{"compound": "KBPO₄F", "space_group": "Cc", "method": "r2SCAN", "formation energy from the elements [eV atom⁻¹]": -2.67}
{"compound": "Sr₃Ni₄Zn₄", "space_group": "Immm", "method": "r2SCAN", "formation energy from the elements [eV atom⁻¹]": -0.06}
{"compound": "GaSI", "space_group": "Pca2₁", "method": "optB86b-vdW", "formation energy from the elements [eV atom⁻¹]": -0.60}
{"compound": "Mn₃N", "space_group": "P6₃22", "method": "r2SCAN+rVV10", "formation energy from the elements [eV atom⁻¹]": -0.37, "lab value": "Mn3N (phase not stated): formation enthalpy -31.2 kcal/mol (298 K)"}
{"compound": "Sr₅Nb₄O₁₅", "space_group": "P3̄c1", "method": "HSE06", "formation energy from the elements [eV atom⁻¹]": -3.03}
{"compound": "VRe₂O₉", "space_group": "Cmc2₁", "method": "r2SCAN+rVV10", "formation energy from the elements [eV atom⁻¹]": -1.93}
{"compound": "FeIrO₄", "space_group": "I4₁md", "method": "r2SCAN", "formation energy from the elements [eV atom⁻¹]": -1.18}
{"compound": "CaAs₂P", "space_group": "P1̄", "method": "r2SCAN+rVV10", "formation energy from the elements [eV atom⁻¹]": -0.69}
{"compound": "Rb₂TeSe₄", "space_group": "C2/m", "method": "r2SCAN+rVV10", "formation energy from the elements [eV atom⁻¹]": -0.75}
{"compound": "MnCoCuGe2", "space_group": "Pmma", "method": "PBEsol", "formation energy from the elements [eV atom⁻¹]": -0.17}
{"compound": "Cd₃Te₂S", "space_group": "P3m1", "method": "r2SCAN+rVV10", "formation energy from the elements [eV atom⁻¹]": -0.56}
{"compound": "Zr₃TaSi₂", "space_group": "Fmm2", "method": "r2SCAN", "formation energy from the elements [eV atom⁻¹]": -0.76}